First-principles data

## dried amorphous SiO₂ substrate with exposed, strained silicon sites and 1.4 × 10¹⁴ free OH groups per cm², N atom (in C6H16HfN2; bonded to 2 C and Hf, and to Si of the surface) of reacted Hf(NEtMe)4 (split into C6H16HfN2 (on O and Si) and 2 × C3H8N (on Si)), coverage 0.69 per nm²
HSE06 ΔSCF on r2SCAN+rVV10 geometries results
remark: not checked against measurements; one small patch, and a learned potential made the glass; the surface is metastable, as it has a lower form; other products may be lower
N 1s core-electron binding energy (CEBE) relative to that of N with 2 C and one Hf as bonded neighbors in the free TEMAH molecule: 1.81 eV

## bare monoclinic ZrO2(-111), N atom (in C6H18HfN3; bonded to 2 C and Hf) of the adsorbed product of the step Hf(NMe2)4 → Hf(NMe2)3* + NMe2*, coverage 0.75 per nm²
HSE06 ΔSCF on r2SCAN+rVV10 geometries results
remark: not checked against measurements; the product may have lower forms
N 1s BE shift from N attached to 2 C and one Hf in TDMAHf vapor: -0.23 eV

## bare Ru(0001), N atom (in C6H18HfN3; bonded to 2 C and Hf) of the adsorbed product of the step Hf(NMe2)4 → Hf(NMe2)3* + NMe2*, coverage 0.99 per nm²
RPBE ΔSCF on r2SCAN+rVV10 geometries results
remark: not checked against measurements; the product may have lower forms; the hole is probably overscreened in this small cell
N 1s core-level shift relative to N bonded to 2 C and Hf in gas-phase Hf(NMe2)4 (adsorbate-free surface's work function added): 0.00 eV

## hydroxylated monoclinic HfO2(-111), with 2.3 terminal OH and 2.3 bridging OH per nm², N atom (bonded to 3 C; one of 2 alike) of intact adsorbed 1,3-dimethylimidazol-2-ylidene, coverage 0.76 per nm²
HSE06 ΔSCF on r2SCAN+rVV10 geometries results
remark: not checked against measurements
core-level N 1s binding-energy shift (relative to N bonded to 3 C in gaseous IMe): 0.52 eV

## amorphous Si3N4 with 4.3 NH2 and 4.3 NH per nm², N atom (bonded to 2 H and C, and to Si of the surface; donating an H bond to N) of intact adsorbed BuNH2, coverage 0.86 per nm²
HSE06 ΔSCF on r2SCAN+rVV10 geometries results
remark: not checked against measurements; one small patch, and a learned potential made the glass; the surface is metastable, as it has a lower form; a bond of the surface opens
core-level N 1s binding-energy shift (relative to N bonded to 2 H and C in gaseous BuNH2): 0.74 eV

## pristine RuAl (110) facet, N atom (in C5H16NSi2; bonded to H and 2 Si, and to Ru of the surface) of reacted SiMe3(NHSiMe3) (split into C5H16NSi2 (on Ru) and CH3 (on Ru)), coverage 1.00 per nm²
r2SCAN ΔSCF on r2SCAN+rVV10 geometries results
remark: not checked against measurements; other products may be lower
core-level N 1s binding-energy shift (relative to N bonded to H and 2 Si in gaseous SiMe3(NHSiMe3), after adding the adsorbate-free surface's work function): -0.41 eV
initial-state part of the N 1s shift (relative to N bonded to H and 2 Si in gaseous SiMe3(NHSiMe3), after adding the adsorbate-free surface's work function): 2.12 eV
final-state (screening) part of the N 1s shift (relative to N bonded to H and 2 Si in gaseous SiMe3(NHSiMe3), after adding the adsorbate-free surface's work function): -2.53 eV

## InGaZnO4 in P2/m, N on O's site next to a vacancy of O, Ga and Zn ordered in rows, charge +1, on the O site with 2 Ga at 1.88 to 2.15 Å and 2 Zn at 1.97 Å, atom: N with 2 Ga at 1.85 to 1.90 Å and 2 Zn at 2.00 to 2.01 Å, part of the defect
r2SCAN ΔSCF results
remark: such values missed their lab check
N 1s core-level binding energy shift relative to substitutional N on the O site in charge state -1: 1.35 eV
N 1s initial-state CLS vs. N_O (q = -1): 1.45 eV
final-state contribution to the N 1s core-level shift relative to N on the O site in charge state -1: -0.10 eV

## hydroxyl-covered (0001) face of alpha-Al₂O₃ bearing 15.3 bridged OH groups per square nanometre, N atom (in C3H8HfN; bonded to 2 C and Hf) of the adsorbed product of the step O-H* + (O)2Hf(NEtMe)2* → (O)3Hf(NEtMe)* + HNEtMe (earlier: Hf(NEtMe)4 binds at O-H and loses NEtMe as HNEtMe, then the grafted group loses NEtMe as HNEtMe to another O-H), coverage 0.73 per nm²
HSE06 ΔSCF on r2SCAN+rVV10 geometries results
remark: not checked against measurements; the product may have lower forms
N 1s core-electron binding energy (CEBE) relative to that of N with 2 C and one Hf as bonded neighbors in the free TEMAH molecule: -1.12 eV

## sinoite (disilicon dinitride oxide), vacancy–Al complex (V_{O}–Al_{Si}), charge -1, atom: N with 2 Si at 1.69 Å and 1 Al at 1.85 Å, 1.9 Å from the defect
r2SCAN ΔSCF results
remark: such values missed their lab check
N 1s XPS chemical shift relative to the defect-free host: -1.57 eV
initial-state contribution to the N 1s core-level shift relative to the perfect crystal: -1.46 eV
core-hole screening component of the nitrogen 1s XPS chemical shift vs. the defect-free crystal: -0.11 eV

## α-gallium(III) nitride, N-site F (F_{N}), charge +2, atom: N with 4 Ga at 1.89 to 1.97 Å, 3.2 Å from the defect
r2SCAN ΔSCF results
remark: such values missed their lab check
N 1s XPS chemical shift relative to the defect-free host: 0.96 eV
initial-state contribution to the N 1s core-level shift relative to the perfect crystal: 0.96 eV
core-hole screening component of the nitrogen 1s XPS chemical shift vs. the defect-free crystal: 0.00 eV

## Si₃N₄/GaN (polar faces), N atom (bonded to 3 Si at 1.72 to 1.80 Å; 3.0 Å from the defect's centre; 4.2 Å into the amorphous Si3N4 from the interface at the Ga face (0001) of GaN) at an N vacancy (charge -1; 5.1 Å into the amorphous Si3N4 from the interface at the Ga face (0001) of GaN) in a stack
HSE06 ΔSCF results
remark: atoms' shifts narrowly missed their lab check; one small model of the interface; includes a wider rearrangement of the stack; includes this model's interface dipole
shift in the nitrogen 1s core-electron binding energy from its mean inside the pristine GaN: -0.93 eV

## bare Si(100) p(2×2) surface with tilted dimers, N atom (bonded to 2 C and Al, and to Si of the surface; one of 2 alike) of intact adsorbed Al(NMe2)3, coverage 0.85 per nm²
HSE06 ΔSCF on r2SCAN+rVV10 geometries results
remark: not checked against measurements
N 1s ΔBE vs. N bonded to 2 C and Al in the gas-phase TDMAA monomer: 1.23 eV